A Ga atom (with a share of the trapped electrons; neighbours O at 1.87, 1.87 and 1.92 Å; nearest metal In at 2.61 Å; 1.47 Å from the defect) at an O vacancy (charge 0; the missing O was bonded to 1 In, 1 Ga and 1 Zn; nearest metals Ga at 1.5 Å, Zn at 1.8 Å, In at 1.8 Å, In at 3.4 Å and Zn at 3.4 Å) in amorphous InGaZnO4 quenched at 3 K/ps was studied in HSE06 ΔSCF on r2SCAN geometries (remark: not checked against measurements; a learned potential made the glass), where its ΔE_B(Ga 2p) with respect to the pristine-film Ga average equals -0.20 eV.

Within LAK ΔSCF on r2SCAN geometries, a Ga atom (neighbours O at 1.87, 1.91, 1.91 and 2.00 Å; H at 1.74 Å; nearest metal Ga at 2.86 Å; 1.74 Å from the defect) at an O vacancy holding one H (charge +1; as H on metal; the missing O was bonded to 3 Ga; nearest metals Ga at 1.8 Å, Ga at 1.9 Å, Ga at 2.4 Å, Ga at 3.3 Å and Ga at 3.6 Å) in amorphous Ga2O3 (remark: not checked against measurements; a learned potential made the glass; without the cell's charged background, about 0.2 eV higher per unit of positive charge) is found to have a ΔE_B(Ga 2p) with respect to the pristine-film Ga average of 0.34 eV.